Simulation summary

elementary step IrH(PF3)4* → Ir(PF3)4* + H* on the Si-terminated (011) surface of IrSi (axes b < a < c); r2SCAN+rVV10//rev-vdW-DF2 (remark: this method puts whole depositions too far uphill); reaction energy (each species adsorbed separately): -0.73 eV
polar orthorhombic (Pca21) ZrO2 with Y on 3.12% of the cation sites and F on 1.56% of the anion sites, stress-free, one quasi-random Zr31YO63F cell, lowest unconstrained path found for polarization reversal in 32 formula units; r2SCAN+rVV10 (remark: not checked against measurements; its saddle is one of uniform reversal); switching barrier: 40.5 meV per formula unit
a-SiO2 on a-InGaZnO4, O atom (bonded to 1 Si at 1.67 Å and 2 In at 2.09 to 2.19 Å; 2.9 Å from the defect's centre; 1.2 Å into the amorphous InGaZnO4 from the interface) at an O vacancy with added F (charge +1; 1.3 Å into the amorphous InGaZnO4 from the interface) in a stack; HSE06 (remark: one small model of the interface; includes a wider rearrangement of the stack); intrinsic-atomic-orbital (IAO) charge of O (ground state): -0.88 e
NiP (Pbca), r2SCAN structure, axes a < c < b; r²SCAN; mean Fermi velocity: 3.53 ×10⁵ m/s
β-Ga2O3(-201) slab in vacuum (6 cation layers, bulk space group C2/m), 2×1 slab with HCl adsorbed on both sides, 2 per 45 Å² on each, indexed to a 12.2 × 3.0 × 5.8 Å cell; r2SCAN+rVV10 (remark: the same calculation in HSE06 missed its lab check; sensitive to the arrangement of H; the k-mesh can miss a band edge); ionisation energy (from the bulk band edge, mean of both faces): 8.68 eV
(110)-oriented germanium with hydrogen surface termination outside the reaction site, band of the Ge-H stretch of GeH bonded to two Ge (one mode per cell) at the reacting site after the step GeH3* → GeH* + H2(g) (at two bonded surface atoms (Ge-GeH3 and Ge-H)), slab model with a cell area of 1.4 nm²; r2SCAN+rVV10 (remark: the product may have lower forms); harmonic wavenumber: 1912 cm-1; anharmonic wavenumber (Morse estimate): 1834 cm-1; harmonic wavenumber with D in place of H: 1361 cm-1
polar orthorhombic (Pca21) Hf0.5Zr0.5O2, (001) film, -3% biaxial strain, Hf16Zr16O64 SQS cell, homogeneous polarization switching with polar and spacer layers interchanged; r²SCAN (remark: not checked against measurements); switching barrier: 67.9 meV per formula unit; spontaneous polarization (half the charge switched along c): 62.4 μC/cm²
Cl/Mo(100) with 5.1 Cl atoms nm⁻² adsorbed on the originally clean surface, reaction Cl(g) → Cl(surface), in-plane supercell area: 0.79 nm2; RPBE//r2SCAN+rVV10 (remark: r2SCAN+rVV10 missed its lab check; a rebuilt layer, which a real surface needn't reach; r2SCAN+rVV10's magnetism here may be an artefact); mean reaction energy (from zero up to this coverage): -4.13 eV
diamond cubic silicon (Fd-3m, no. 227), Be_i center, Td configuration in charge state +2; RPBE at r2SCAN's lattice; mean distance from Be to 4 Si neighbours (for the defect's Be, 64-site cell, one k-point): 2.408 Å
low-density amorphous structure of InGaZnO4 at 5.53 grams per cubic centimetre, O atom (bonded to 1 In and 2 Ga; 2.90 Å from the defect) at an O vacancy holding one H (charge -1; as H on metal; the missing O was bonded to 2 In and 1 Zn; nearest metals Zn at 1.7 Å, In at 1.7 Å, In at 2.3 Å, Zn at 3.2 Å and In at 3.3 Å); LAK on r2SCAN geometries (remark: such values missed their lab check; a learned potential made the glass; metals trap two of the electrons, and in HSE06 such forms are almost never as stable as charge +1); quadrupole coupling C_Q of ¹⁷O: 3.83 MHz
CH2C(a) → CHC(a) + H(a) on the W(110) facet; harmonic transition-state theory on optB88-vdW//rev-vdW-DF2 (remark: the same calculation in rev-vdW-DF2 missed its lab check on barriers); log10 of the forward rate constant in s⁻¹ (200 °C): 10.7; log10 of the forward rate constant in s⁻¹ (300 °C): 11.0; log10 of the forward rate constant in s⁻¹ (400 °C): 11.2; log10 of the backward rate constant in s⁻¹ (300 °C, per site at unit coverages): 1.3
reaction SiO* → O* + Si* on Si-terminated TaSi2(10-12); rev-vdW-DF2 (remark: this method missed its lab check); activation barrier from the adsorbed reactant: 0.41 eV; energy of the transition state relative to the gas-phase reactant: -2.27 eV